Calculated properties

Q: What does hybrid DFT (HSE06) give for MnSn (P6/mmm)?
A: The total magnetic moment per atom is 1.80 μB per atom.

Q: What does MS-PBEl give for the (100) surface of TiHf2NbO8 (Cmmm) (10.1 Å film)?
A: The total magnetic moment per atom is 0.08 μB per atom.

Task: estimate the rVV10 result for a two-dimensional crystal of AgCoCl3 (Cmc21) (1 ML) (remark: not the ground state).
Answer: total magnetic moment per atom 0.60 μB per atom

Q: What does DFT-PBEsol give for the Sc2Mn3Ge (10-10) surface (P63/mmc) (thickness t = 8.5 Å)?
A: The total magnetic moment per atom is 0.34 μB per atom.

Task: estimate the HSE06+D3 result for a two-dimensional crystal of MgMoF6 (C2/m) (2 ML).
Answer: total magnetic moment per atom 0.25 μB per atom

Task: estimate the PBEsol+U result for Fe2Nb2O7 (C2/m).
Answer: total magnetic moment per atom 0.73 μB per atom

Task: estimate the hybrid DFT (HSE06) result for the copper(II) hexafluorozirconate (001) surface (C2/m) (thickness t = 8.3 Å) (remark: doubtful).
Answer: total magnetic moment per atom 0.12 μB per atom

Q: What does hybrid DFT (HSE06) give for a slab cut parallel to the (001) plane of Cr2ZrS4 (thickness: approx. 11 Å, indexing: ordered cell, substitution: Te for outermost S)?
A: The total magnetic moment per atom is 0.46 μB per atom.